DFT results

According to HSE06+rVV10 on r2SCAN+rVV10 geometries, one vanadium atom on free-standing monolayer 1H-MoTe₂ with one molybdenum vacancy (remark: the same calculation in r2SCAN+rVV10 missed its lab check) has a binding energy (at its deepest site, against the free atom, positive if bound) of 8.14 eV, an energy relative to the free atom (at the transition state for passing through) of -2.56 eV, an energy relative to an adatom on the pristine sheet (at its deepest site) of -6.49 eV and an energy relative to an adatom on the pristine sheet (at the transition state for passing through) of -0.92 eV.
At the PBEsol on rescaled r2SCAN geometries level, the substitutional-interstitial Mn-H pair (Mn on the Mo site) in Mo in Im-3m (108-site supercell, 1.75 Å apart, sharing 2 host neighbours, H beside 3 Mo) (remark: not checked against measurements; the functionals find different magnetic states) shows a binding energy (positive if they attract) of 0.298 eV.
According to r²SCAN, a pair of nitrogen and oxygen interstitials in RuAl in Pm-3m (CsCl type structure, 108-site supercell, 3.69 Å apart, sharing no host neighbours, N beside 2 Al and 4 Ru, O beside 2 Al and 2 Ru) (remark: not checked against measurements; the interaction reaches far, so further shells and periodic images may matter) has a binding energy (positive if they attract) of -0.177 eV.
According to r²SCAN, the Mg-O pair (Mg on Ru's site and interstitial O) in Ru in P63/mmc (96-site supercell, 3.91 Å apart, sharing 1 host neighbour, O beside 4 Ru) (remark: not checked against measurements; may not be converged with the k-mesh) has a binding energy (positive if they attract) of 0.042 eV.
According to RPBE on rescaled r2SCAN geometries, the Cu-N pair (Cu on Rh's site and interstitial N) in Rh in Fm-3m (108-site supercell) (remark: not checked against measurements) has a binding energy (of the most stable configuration found, positive if they attract) of 0.167 eV.
At the r²SCAN level, the O-O pair (interstitial O) in W in Im-3m (108-site supercell, 2.26 Å apart, sharing 1 host neighbour, each O beside 4 W) (remark: not checked against measurements; the interaction reaches far, so further shells and periodic images may matter) shows a binding energy (positive if they attract) of 1.414 eV.
At the RPBE on rescaled r2SCAN geometries level, the Al–Al solute pair (both atoms on Si lattice sites) in NiSi in Pnma (MnP type structure, 96-site supercell, 2.72 Å apart, on lattice sites 2.65 Å apart, sharing 2 host neighbours) (remark: not checked against measurements) shows a binding energy (positive if they attract) of -0.050 eV.
At the PBEsol on rescaled r2SCAN geometries level, the pair of substitutional Ti on the Al site and off-centre substitutional O on the Ni site in NiAl in Pm-3m (CsCl type structure, 108-site supercell, 1.97 Å apart, on lattice sites 2.48 Å apart, sharing 3 host neighbours, O beside 3 Al and 1 Ni) (remark: not checked against measurements; may include binding to the vacancy beside O) shows a binding energy (positive if they attract) of 0.525 eV.
According to RPBE on rescaled r2SCAN geometries, the W–W solute pair (both atoms on Cu lattice sites) in Cu in Fm-3m (108-site supercell, 2.48 Å apart, on lattice sites 2.53 Å apart, sharing 4 host neighbours) (remark: the same calculation in r2SCAN missed its lab check on indium's pairs in Cu and Ag; the interaction reaches far, so further shells and periodic images may matter) has a binding energy (positive if they attract) of 1.092 eV.
At the HSE06+rVV10 on r2SCAN+rVV10 geometries level, 1T-ZrS₂ monolayer, free-standing, with one top-side S point vacancy and one Cs atom (remark: the same calculation in r2SCAN+rVV10 missed its lab check; a site away from the opening is lower) shows a binding energy (at its deepest site, against the free atom, positive if bound) of 2.88 eV and an energy relative to an adatom on the pristine sheet (at its deepest site) of 0.19 eV.
According to HSE06+rVV10 on r2SCAN+rVV10 geometries, Cr adatom on freestanding pristine 1H-MoS₂ monolayer, biaxially stretched by 4% (remark: the same calculation in r2SCAN+rVV10 missed its lab check) has a binding energy (at its deepest site, against the free atom, positive if bound) of 1.88 eV and an energy relative to the free atom (at the transition state for passing through) of 0.06 eV.
According to RPBE on rescaled r2SCAN geometries, the substitutional-interstitial Mn-O pair (Mn on the Co site) in Co in Fm-3m (108-site supercell, 1.84 Å apart, sharing 3 host neighbours, O beside 3 Co) (remark: not checked against measurements) has a binding energy (positive if they attract) of -0.372 eV.
According to HSE06+rVV10 on r2SCAN+rVV10 geometries, single Ca atom on freestanding 1H-MoTe₂ monolayer with one Te vacancy in the top Te layer (remark: the same calculation in r2SCAN+rVV10 missed its lab check) has a binding energy (at its deepest site, against the free atom, positive if bound) of 4.14 eV, an energy relative to the free atom (at the transition state for passing through) of -0.36 eV, an energy relative to an adatom on the pristine sheet (at its deepest site) of -2.75 eV and an energy relative to an adatom on the pristine sheet (at the transition state for passing through) of 1.03 eV.
At the PBEsol on rescaled r2SCAN geometries level, the Ti-O pair (Ti on Al's site and interstitial O) in Al in Fm-3m (108-site supercell) (remark: not checked against measurements; the interaction reaches far, so further shells and periodic images may matter) shows a binding energy (of the most stable configuration found, positive if they attract) of 0.093 eV.
At the RPBE-D3(0) on r2SCAN+rVV10 geometries level, one Se atom on free-standing graphene with a divacancy rebuilt as three pentagons and three heptagons (remark: barely checked against measurements) shows a binding energy (at its deepest site, against the free atom, positive if bound) of 1.25 eV.
At the HSE06-D3(BJ) on r2SCAN+rVV10 geometries level, one N atom on free-standing graphene with a six-atom hole (one ring) whose 6 rim atoms each carry one H (remark: barely checked against measurements; a lower state that displaces an atom of the sheet isn't counted) shows a binding energy (at its deepest site, against the free atom, positive if bound) of 1.30 eV, an energy relative to ½ N2 (at its deepest site) of 3.57 eV and an energy relative to an adatom on the pristine sheet (at its deepest site) of -0.89 eV.
According to RPBE on rescaled r2SCAN geometries, the Mn-H pair (Mn on Cu's site and interstitial H) in CuAl2 in I4/mcm (θ phase structure, 96-site supercell, 1.60 Å apart, sharing 3 host neighbours, H beside 3 Al) (remark: not checked against measurements; the functionals find different magnetic states; may not be converged with the k-mesh) has a binding energy (positive if they attract) of 0.100 eV.
At the RPBE on rescaled r2SCAN geometries level, the Mn–Mn solute pair (both atoms on Ir lattice sites) in Ir in Fm-3m (108-site supercell, 3.82 Å apart, on lattice sites 3.85 Å apart, sharing 4 host neighbours, parallel moments) (remark: the same calculation in r2SCAN missed its lab check on indium's pairs in Cu and Ag) shows a binding energy (positive if they attract) of -0.031 eV.